Q: What does ωB97M-V/SMD//B3LYP-D4 with 12 explicit outer waters give for aqueous [PtCl(OH)5]²⁻ (octahedral, singlet)?
A: The total intrinsic atomic orbital (IAO) charge on the outer waters is -0.77 e.

Q: What does ωB97M-V/SMD//B3LYP-D4 with 12 explicit outer waters give for [TaO(C3H2O4)(OH)2(H2O)]⁻(aq) (octahedral, singlet, ligand bound by 2 carboxyl O; ligand, in any protonation state: malonate)?
A: The total intrinsic atomic orbital (IAO) charge on the outer waters is -0.20 e.

Q: What does ωB97M-V/SMD//B3LYP-D4 with 12 explicit outer waters give for aqueous [MoCl2(H2O)4]⁺ (octahedral, quartet)?
A: The total intrinsic atomic orbital (IAO) charge on the outer waters is 0.53 e.

Q: What does ωB97M-V/SMD//B3LYP-D4 with 12 explicit outer waters give for [Ge(C2O4)2(H2O)2] in aqueous solution (octahedral, singlet, ligand bound by 4 carboxyl O; ligand, in any protonation state: oxalate)?
A: The total intrinsic atomic orbital (IAO) charge on the outer waters is 0.30 e.

Task: estimate the ωB97M-V/SMD//B3LYP-D4 with 12 explicit outer waters result for [Cu(C6H5O7)(H2O)3]⁻(aq) (octahedral, doublet, ligand bound by 1 alcohol OH and 2 carboxyl O, protonated at coordinated alcohol O; ligand, in any protonation state: citrate).
Answer: total intrinsic atomic orbital (IAO) charge on the outer waters -0.25 e

Task: estimate the ωB97M-V/SMD//B3LYP-D4 with 12 explicit outer waters result for [Cr(H2PO4)(H2O)5]²⁺(aq) (octahedral, quartet, ligand bound by 1 phosphoryl O, protonated at phosphoryl O ×2; ligand, in any protonation state: phosphate).
Answer: total intrinsic atomic orbital (IAO) charge on the outer waters 0.84 e

Q: What does ωB97M-V/SMD//B3LYP-D4 with 12 explicit outer waters give for [Cu(CH3S)(H2O)2] in aqueous solution (T-shaped, singlet, ligand bound by 1 thiol S; ligand, in any protonation state: methanethiolate)?
A: The total intrinsic atomic orbital (IAO) charge on the outer waters is 0.05 e.

Task: estimate the ωB97M-V/SMD//B3LYP-D4 with 12 explicit outer waters result for aqueous [In(C2H3N3)(OH)(H2O)4]²⁺ (octahedral, singlet, ligand bound by 1 ring N, protonated at ring N; ligand, in any protonation state: 1,2,3-triazole).
Answer: total intrinsic atomic orbital (IAO) charge on the outer waters 0.50 e

Q: What does ωB97M-V/SMD//B3LYP-D4 with 12 explicit outer waters give for [In(C2H3N3)2(H2O)4]³⁺(aq) (octahedral, singlet, ligand bound by 2 ring N, protonated at ring N ×2; ligand, in any protonation state: 1,2,4-triazole)?
A: The total intrinsic atomic orbital (IAO) charge on the outer waters is 0.64 e.

Task: estimate the ωB97M-V/SMD//B3LYP-D4 with 12 explicit outer waters result for [Ni(C2F3O2)(H2O)5]+ in water (octahedral, triplet, ligand bound by 1 carboxyl O; ligand, in any protonation state: trifluoroacetate).
Answer: total intrinsic atomic orbital (IAO) charge on the outer waters 0.34 e

Task: estimate the ωB97M-V/SMD//B3LYP-D4 with 12 explicit outer waters result for [Au(C2H3N3)(OH)] in aqueous solution (linear, singlet, ligand bound by 1 ring N, protonated at ring N; ligand, in any protonation state: 1,2,4-triazole).
Answer: total intrinsic atomic orbital (IAO) charge on the outer waters -0.15 e

Task: estimate the ωB97M-V/SMD//B3LYP-D4 with 12 explicit outer waters result for [Cr(NH3)4(H2O)2]³⁺(aq) (spin-3/2 octahedral complex).
Answer: total intrinsic atomic orbital (IAO) charge on the outer waters 0.58 e

Q: What does ωB97M-V/SMD//B3LYP-D4 with 12 explicit outer waters give for aqueous [Al(C5H7O2)(OH)(H2O)3]⁺ (octahedral, singlet, ligand bound by 2 carbonyl O; ligand, in any protonation state: acetylacetonate)?
A: The total intrinsic atomic orbital (IAO) charge on the outer waters is 0.27 e.

Task: estimate the ωB97M-V/SMD//B3LYP-D4 with 12 explicit outer waters result for aqueous [Ga(C2H3N3)2(H2O)4]³⁺ (octahedral, singlet, ligand bound by 2 ring N, protonated at ring N ×2; ligand, in any protonation state: 1,2,4-triazole) (remark: a structure keeps a stray imaginary mode).
Answer: total intrinsic atomic orbital (IAO) charge on the outer waters 0.68 e

Q: What does ωB97M-V/SMD//B3LYP-D4 with 12 explicit outer waters give for the aqueous species Si(C2H4NO2)(OH)5²⁻ (octahedral, singlet, ligand bound by 1 amine N; ligand, in any protonation state: glycinate)?
A: The total intrinsic atomic orbital (IAO) charge on the outer waters is -0.73 e.

Q: What does ωB97M-V/SMD//B3LYP-D4 with 12 explicit outer waters give for [Zn(C6H5O2)(H2O)4]+ in water (octahedral, singlet, ligand bound by 1 phenolic O and 1 phenolic OH, protonated at coordinated phenolic O; ligand, in any protonation state: catecholate)?
A: The total intrinsic atomic orbital (IAO) charge on the outer waters is 0.30 e.

Q: What does ωB97M-V/SMD//B3LYP-D4 with 12 explicit outer waters give for the aqueous species Zn(P2O7)(H2O)4²⁻ (octahedral, singlet, ligand bound by 2 phosphoryl O; ligand, in any protonation state: pyrophosphate)?
A: The total intrinsic atomic orbital (IAO) charge on the outer waters is -0.47 e.

Q: What does ωB97M-V/SMD//B3LYP-D4 with 12 explicit outer waters give for [GaF2(H2O)4]+ in water (octahedral coordination, spin singlet)?
A: The total intrinsic atomic orbital (IAO) charge on the outer waters is 0.51 e.

Task: estimate the ωB97M-V/SMD//B3LYP-D4 with 12 explicit outer waters result for [Ga(C4H2O4)(H2O)4]+ in water (octahedral, singlet, ligand bound by 2 carboxyl O; ligand, in any protonation state: maleate).
Answer: total intrinsic atomic orbital (IAO) charge on the outer waters 0.52 e

Q: What does ωB97M-V/SMD//B3LYP-D4 with 12 explicit outer waters give for [Fe(H2P2O7)(H2O)4]+ in water (octahedral, sextet, ligand bound by 2 phosphoryl O, protonated at phosphoryl O ×2; ligand, in any protonation state: pyrophosphate)?
A: The total intrinsic atomic orbital (IAO) charge on the outer waters is 0.67 e.

Q: What does ωB97M-V/SMD//B3LYP-D4 with 12 explicit outer waters give for [Fe(H3SiO4)2(H2O)4]+ in water (octahedral, sextet, ligand bound by 2 O, protonated at O ×6; ligand, in any protonation state: silicate)?
A: The total intrinsic atomic orbital (IAO) charge on the outer waters is 0.57 e.

Q: What does ωB97M-V/SMD//B3LYP-D4 with 12 explicit outer waters give for [Zr(C5H7O2)(OH)3(H2O)] in aqueous solution (octahedral, singlet, ligand bound by 2 carbonyl O; ligand, in any protonation state: acetylacetonate)?
A: The total intrinsic atomic orbital (IAO) charge on the outer waters is -0.06 e.

Q: What does ωB97M-V/SMD//B3LYP-D4 with 12 explicit outer waters give for [Ce(NH2O)(H2O)6]²⁺(aq) (dodecahedral, doublet, ligand bound by 1 O on N and 1 amine N; ligand, in any protonation state: hydroxylamine)?
A: The total intrinsic atomic orbital (IAO) charge on the outer waters is 0.34 e.

Task: estimate the ωB97M-V/SMD//B3LYP-D4 with 12 explicit outer waters result for [TiO(CHO2)(OH)(H2O)3] in aqueous solution (octahedral, singlet, ligand bound by 1 carboxyl O; ligand, in any protonation state: formate).
Answer: total intrinsic atomic orbital (IAO) charge on the outer waters 0.11 e

Task: estimate the ωB97M-V/SMD//B3LYP-D4 with 12 explicit outer waters result for [Fe(NH2OH)3(H2O)3]³⁺(aq) (octahedral, sextet, ligand bound by 3 O on N, protonated at amine N ×3; ligand, in any protonation state: hydroxylamine).
Answer: total intrinsic atomic orbital (IAO) charge on the outer waters 0.63 e

Task: estimate the ωB97M-V/SMD//B3LYP-D4 with 12 explicit outer waters result for [MoO(O2)2(OH)(H2O)]⁻(aq) (pentagonal bipyramidal, singlet, ligand bound by 4 O; ligand, in any protonation state: peroxide).
Answer: total intrinsic atomic orbital (IAO) charge on the outer waters -0.12 e

Task: estimate the ωB97M-V/SMD//B3LYP-D4 with 12 explicit outer waters result for [WOF4(H2O)] in aqueous solution (octahedral coordination, spin singlet).
Answer: total intrinsic atomic orbital (IAO) charge on the outer waters 0.17 e

Q: What does ωB97M-V/SMD//B3LYP-D4 with 12 explicit outer waters give for [Zr(C2H3O2)2(OH)2(H2O)] in aqueous solution (pentagonal bipyramidal, singlet, ligand bound by 4 carboxyl O; ligand, in any protonation state: acetate)?
A: The total intrinsic atomic orbital (IAO) charge on the outer waters is 0.04 e.

Q: What does ωB97M-V/SMD//B3LYP-D4 with 12 explicit outer waters give for [PtCl2(OH)(H2O)]⁻(aq) (singlet square-planar complex)?
A: The total intrinsic atomic orbital (IAO) charge on the outer waters is -0.17 e.

Task: estimate the ωB97M-V/SMD//B3LYP-D4 with 12 explicit outer waters result for aqueous [As(C6H4O2)(OH)4]⁻ (octahedral, singlet, ligand bound by 2 phenolic O; ligand, in any protonation state: catecholate).
Answer: total intrinsic atomic orbital (IAO) charge on the outer waters -0.22 e

Task: estimate the ωB97M-V/SMD//B3LYP-D4 with 12 explicit outer waters result for aqueous [PbCl3(H2O)]⁻ (seesaw, singlet).
Answer: total intrinsic atomic orbital (IAO) charge on the outer waters -0.18 e

Q: What does ωB97M-V/SMD//B3LYP-D4 with 12 explicit outer waters give for aqueous [Al(CHO2)(H2O)5]²⁺ (octahedral, singlet, ligand bound by 1 carboxyl O; ligand, in any protonation state: formate)?
A: The total intrinsic atomic orbital (IAO) charge on the outer waters is 0.73 e.